DFT results

bare W(110), reaction C3H7O* + H2O → iPrOH + OH* at a full inhibitor layer of isopropanol (bound by iPrOH → C3H7O* + ½ H2; 4.0 per nm²), 1.48 nm² cell, gas at 10 Pa by transition-state theory on rev-vdW-DF2//r2SCAN+rVV10 (remark: r2SCAN+rVV10 missed its lab check on layers' densities and losses) → Arrhenius-form activation energy for release of the gaseous product from the surface at 250 °C 0.88 eV, log10 of the rate coefficient for desorption of the gaseous product in s⁻¹ at 250 °C 9.9
a-SiO2 slab with 4.1 surface OH per nm², reaction O-H* + AlHMe2 → O-AlHMe* + CH4 (AlHMe2 = hydridodimethylaluminium), 1.45 nm² of surface per supercell by rev-vdW-DF2//r2SCAN+rVV10 (remark: not checked against measurements; one patch of a glass that a learned potential made; the gaseous product is hardly bound there; the slab has a lower form) → E(adsorbed products) − E(separated reactants) -1.95 eV